First-principles data

rev-vdW-DF2 predicts that the reaction Rh(EtCp)(cod)* + O* → Rh(EtCp)* + cyclo[CH(O)CH2CH2CHCHCH2CH2CH]* on Rh(211) (cod: 1,5-cyclooctadiene) (remark: this method puts whole depositions too far uphill; an adsorbate's ring lies on the surface, and has nearly left its metal) has a reaction energy at infinite separation of the adsorbed species of -0.86 eV. RPBE on r2SCAN geometries gives Cr migration by the vacancy mechanism in MoN in Pnma (on Mo's site, paired with a vacancy of Mo, axes b < c < a) (remark: not checked against measurements; the perfect host can distort, which makes this less sure) a solute–vacancy binding energy (positive = attractive) of 0.11 eV. B3LYP-D4/C-PCM predicts that the aqueous cleavage of the Si-O bond of SiF-O at a bridgehead of the cage Si(OSiH2O)3SiH (a cluster model of SiO2) by HF with H3O⁺ (associative mechanism, 3 additional explicit waters, preformed etchant complex at 1 mol/L) (remark: this method missed its lab check) has a ΔG at 25 °C from the lower to the upper of the two points defining the ωB97M-V barrier of 72.7 kJ mol⁻¹. r2SCAN+rVV10 on rescaled r2SCAN geometries predicts that O bound to the Ru vacancy in Ru-Ti compound RuTi in Pm$\bar{3}$m, No. 221 (O coordinated by 1 Ru and 4 Ti) (remark: not checked against measurements) has a vacancy trapping energy of interstitial oxygen neglecting zero-point energy (positive when trapping is favorable) of 2.61 eV and an energy released when the vacancy captures an interstitial O atom (positive if exothermic, with r²SCAN zero-point correction) of 2.61 eV. PBEsol on r2SCAN+rVV10 geometries gives a freestanding Hf$_{0.5}$Zr$_{0.5}$O$_2$ membrane with (001) faces and 6 cation layers, derived from the monoclinic P21/c polymorph (Hf and Zr in alternate planes, 2×1 cell, bare, doped with 2 Ga for Hf and 1 O vacancy per 53 Å² cell, dopants in the second cation layer at the face with the lower vacuum level before doping) (remark: not checked against measurements; includes a lasting rearrangement of the host) a solution energy per Ga from beta-Ga$_2$O$_3$, precipitating monoclinic HfO$_2$ of 0.514 eV per Ga and a change with doping in E$_{vac}$(high) − E$_{vac}$(low), with high and low denoting the faces as ranked before doping of -0.49 eV. ωB97M-V without VV10//ωB97X-D3(BJ) gives gaseous Ge(NH2)(dmamp) (name: amido(1-dimethylamino-2-methyl-2-propoxo)germanium) (remark: not checked against measurements) an isotropic static electronic polarizability of 19.3 Å³. r2SCAN meta-GGA gives an In atom (bonded to 6 O; 3.29 Å from the defect) at an O vacancy (charge +2; the missing O was bonded to 1 In and 2 Ga; nearest metals Ga at 1.9 Å, Ga at 2.1 Å, In at 2.1 Å, In at 3.3 Å and Ga at 3.5 Å) in a-InGaZnO (In:Ga:Zn = 3:2:1) (remark: not checked against measurements; a learned potential made the glass; includes a lasting rearrangement of the glass; without the cell's charged background, about 0.2 eV higher per unit of positive charge; with the core hole its sign may differ) a ΔE$_B$(In 1s, initial state) with respect to the pristine-film In average of 0.18 eV and a defect-induced initial-state shift in the In 1s binding energy of the same atom of 0.21 eV. r2SCAN on r2SCAN+rVV10 geometries gives Mg on the Ti site at the 180° ferroelectric domain wall on the (100) plane in tetragonal BaTiO$_3$ (epitaxially strained to SrTiO$_3$ (a and b fixed), charge state q = -2, defect at fractional coordinates (0.5, 0.5, 0.5) of the non-polar parent cell, one defect per 65 Å² of wall, planar wall motion) (remark: not checked against measurements; the defect partly reverses its neighbours; uncorrected for its images' field, which can attract the wall) an energy barrier for the domain wall to step through the defect in the easier direction of 0.128 eV, an energy barrier for the domain wall to step through the defect in the harder direction of 0.128 eV, a highest overall energy barrier for domain-wall motion past the defect in the easier direction of 0.370 eV and an overall activation energy for the domain wall to cross the defect, harder direction of 0.370 eV. DFT-LDA gives Sc-doped tetragonal (P42/nmc) ZrO$_2$ with Sc on 12.5% of cation sites and compensating vacancies on 3.12% of O sites (in-plane cell vectors of the polar phase's (001) plane scaled by +2% biaxial strain, own orientation of lowest energy, one special quasi-random Zr$_{28}$Sc$_4$O$_{62}$ cell) (remark: not checked against measurements; the tetragonal cell is distorted, and is tetragonal only on average) a shortest lattice parameter of the pseudocubic cell of 5.076 angstrom, a b$_{pc}$ (a$_{pc}$ ≤ b$_{pc}$ ≤ c$_{pc}$) of 5.125 angstrom and a longest pseudocubic lattice parameter of 5.251 angstrom. ωB97M-V with measured sublimation enthalpies predicts that the reaction PtF6(g) + 3 Zn(C2H5)2(g) → Pt(s) + 3 Zn(g) + 6 C2H4(g) + 6 HF(g) (remark: this method missed its lab check) has an enthalpy change of the reaction at 298 K of -5.19 eV. r2SCAN-D4//ωB97X-D3(BJ) gives the gas-phase dissociative ionization e⁻ + SeCl(OtBu) → SeCl + OtBu⁺ (rearranged) + 2 e⁻ (remark: not checked against measurements) a thermochemical onset at 0 K of 8.21 eV. PBEsol ΔSCF on r2SCAN+rVV10 geometries predicts that a C atom (in a molecule with no bond to the surface; bonded to 2 C; one of 2 alike) of intact adsorbed 3-hexyne on α-cristobalite SiO2(101) with 2.4 OSiMe3 and 2.4 OH per nm² (coverage 0.61 per nm²) (remark: not checked against measurements; one of several forms of this termination; at best metastable, as a reacted form is lower) has a core-level C 1s binding-energy shift (relative to C bonded to 2 C in gaseous hexyne) of -0.40 eV. HSE06 hybrid DFT predicts that a Zr–vacancy defect pair (Zr$_{\mathrm{Al}}$–V$_{\mathrm{Al}}$) in wurtzite AlN in P6$_3$mc, No. 186 (charge -1, spin 1/2, about C1 symmetry, nucleus: N with 3 Al at 1.87 to 1.89 Å, with the most spin) has a site-projected net spin of p character (PAW sphere) of 0.522 electrons. rev-vdW-DF2 predicts that the band of the C-C stretch of CH2 bonded to C and Ir (one mode per cell) at the reacting site after the step Ru(EtCp)2 → C14H17Ru* + H* (Ru(EtCp)2 dissociates at a C-H bond of an ethyl's CH3) on bare Ir(111) (1.0 nm² cell) (remark: not checked against measurements; the product may have lower forms) has an infrared intensity I$_⊥$ (per cell, field perpendicular to the surface plane) of 0.3 km/mol. r2SCAN meta-GGA gives Ag at the Σ5 (310)[001] symmetric tilt grain boundary in bcc Mo (substituting for Mo, 3.19 solute atoms per nm²) a minimum Ag-Mo distance of 2.69 angstrom, a net Bader charge of the Ag solute atom of -0.54 e and a solute-induced expansion normal to the boundary (relative to the clean boundary) of 0.06 angstrom. PBEsol ΔSCF on r2SCAN+rVV10 geometries gives an Al atom (in C4H10AlO; bonded to O and C, and to 2 Ge of the surface) of the adsorbed product of the step AlMe2(OiPr) → AlMe(OiPr)* + Me* on unpassivated germanium (100) in the p(2×2) tilted-dimer structure (θ = 0.78 nm⁻²) (remark: not checked against measurements; the product may have lower forms) an Al 2p3/2 BE shift from Al coordinated to O and 2 C in dimethylaluminum isopropoxide (DMAI) vapor of -0.86 eV.